Calculated properties

Compound  Symmetry  Method  E_form [eV atom⁻¹]
triclinic Cd₆HgZn₃S₂Te₈  No. 1  r2SCAN  -0.55